Calculations on Mg2Ag4Ge2Te7S [#1] with DFT (PBEsol) yield a density of 5.429 g/cm³, a mean distance to the nearest neighbour of 2.575 Å, a lattice constant a of 7.518 Å, a lattice constant b of 7.521 Å, a lattice constant c of 8.821 Å and a mean distance from S to its 4 nearest neighbours of 2.451 Å.
With DFT (PBEsol), we obtain for the neutral point defect Mo_Ge (next to 5 Ge and 5 Mo) in Mo2WGe6 [#12] (27-atom host supercell, chemical potentials taken from the elemental phases) a formation energy of 2.33 eV.
Calculations on the point defect Nb_Ta in MoTaSe4 [#187] (1 out of 4) with optB88-vdW yield a density of states within about 0.4 eV of the Fermi level of 0.376 states/eV per atom.
In experiments on CsCl (Pm-3m), the ionisation energy is 7.71 eV (photoelectric threshold). Calculations on the (001) surface of rock-salt CsCl [Fm-3m] (6.9 Å film) with DFT (PBE) yield an ionization energy of 5.77 eV.